Q: What does our DFT code (PBEsol) give for SiO2: α-quartz with 2 N, 1 P and 1 H added, and 1 O and 1 Si removed, in charge state +1, structure 91e1f6?
A: The energy change from the start is -2.62 eV.

Task: estimate the DFT-r2SCAN result for BaTa2O3(AsO4)2 in R32.
Answer: volume per atom 14 Å³ per atom

Task: estimate the r2SCAN+rVV10 result for monoclinic YLi3Br6 in #12.
Answer: volume per atom 26 Å³ per atom

Q: What does DFT-r2SCAN give for tetragonal Co2PrGe2 in #139 (remark: 4f moments left out)?
A: The magnetic moment per atom is 0.0 μB per atom.

Task: estimate the band alignment in G0W0 (on r2SCAN's bands) result for the rhombohedral CsSbO3(0001) surface in #148.
Answer: quasiparticle ionisation energy (IE) from G_0W_0 5.27 eV and G0W0 electron affinity of the most stable surface 0.38 eV

Q: What does RPBE harmonic vibrations give for Pd3Au/Pt(111) (ε = +2%, T = 250 °C)?
A: The metal–CO stretching frequency for on-top CO is 434 cm⁻¹ and the C–O stretching wavenumber of CO adsorbed at a top site is 2058 cm⁻¹.

Q: What does HSE06 with PBE spin-orbit shift and PBE potential alignment give for the cation-first ZnSe-on-Ga3InAs4 heterojunction at a strain of +0% (remark: positive if it keeps its carrier in the second material)?
A: The VB offset is 1.15 eV and the CB offset is 0.188 eV.

Task: estimate the DFT-r2SCAN result for trigonal BaNaPO4 in #156.
Answer: formation energy -2.9 eV/atom

Q: What does PET-MAD (on structures that it relaxed, not DFT) give for the orthorhombic Rh4La5P(001) surface in #71?
A: The dissociative adsorption barrier of gas-phase N2 (MLIP, on MLIP-relaxed structures) is 0.36 eV and the MLIP activation barrier E_a for dissociation of adsorbed N2 at MLIP-optimized geometries is 1.16 eV.

Task: estimate the DFT-r2SCAN result for CeFe2Si2 in I4/mmm.
Answer: calculated E_g 0.0 eV

Task: estimate the r2SCAN+rVV10 result for inverse spinel Mg2SnO4 in Imma.
Answer: magnetic moment per atom 0.0 μB per atom

Q: What does our DFT code (r2SCAN) give for Be-doped cubic BN (10^19.65 cm⁻³) grown at 1700 °C with an anion share of 1?
A: The log10 of the p-type carrier density in 1/cm³ is 19.25 and the supersaturation in energy terms is -0.119 eV.

Q: What does DFT-PBE give for the (111) surface of RhSi2 in Fm-3m?
A: The work function is 5.0 eV.

Q: What does VASP (PBE, rigid bands) give for CN|Si1Ge2Si1|NC at −2% strain with 10.5×10¹² electrons per cm²?
A: The Stark shift of the band gap is -39 meV, the gate voltage is -2.12 V and the capacitive equivalent oxide thickness (CET) is 1.82 nm.

Task: estimate the vdW-DF3-opt2 result for rhombohedral Ac2TlI2 in #166.
Answer: volume per atom 42 Å³ per atom

Task: estimate the DFT-r2SCAN result for orthorhombic PrBS3 in #33 (remark: 4f moments left out).
Answer: magnetic moment per atom 0.0 μB per atom

Q: What does r2SCAN+rVV10 give for orthorhombic AlLi3Se3 in #17?
A: The formation energy is -1.3 eV/atom.

Q: What does r2SCAN+rVV10 give for orthorhombic RbSiN2H in #29?
A: The volume per atom is 13 Å³ per atom.

Task: estimate the PBE spin-spin tensor result for NV⁻ in diamond (ε = (+2, +0.6, 0)%).
Answer: axial ZFS parameter 2803 MHz

Q: What does HSE06+D3 give for tetragonal Bi2YO4F in #123?
A: The calculated direct gap E_g^dir is 2.57 eV and the density is 8.21 g cm⁻³.

Q: What does DFT-r2SCAN give for tetragonal CoPaSi3 in #107?
A: The volume per atom is 15 Å³ per atom.

Q: What does our DFT code (r2SCAN) give for C-face 3C-SiC(111) with mixed H/N/OH termination (1/3 ML each) under −0.5% strain?
A: The E_vac − E_VBM is 5.51 eV and the electron affinity energy is 3.83 eV.

Task: estimate the DFT-r2SCAN result for cubic CmS in #225.
Answer: density 10.40 g cm⁻³, E_compound − E_competing phases -99 meV per atom, energy of cohesion 5.51 eV/atom and D(E_F) 0.48 per eV per atom

Task: estimate the DFT-HSE06 result for orthorhombic NbOF3 in #44.
Answer: calculated E_g 5.2 eV